Calculated properties

When a Zn atom (bonded to 3 O; 3.66 Å from the defect) at interstitial H (charge -1; as H on metal; nearest metals In at 1.7 Å, Ga at 3.1 Å, Ga at 3.5 Å, Zn at 3.7 Å and Ga at 3.7 Å) in reduced-density amorphous InGaZnO4 (ρ = 5.24 g cm⁻³) is calculated with LAK on r2SCAN geometries (remark: such values missed their lab check; a learned potential made the glass; usually not the lowest form at this charge), the quadrupole coupling C_Q of ⁶⁷Zn is 48.8 MHz.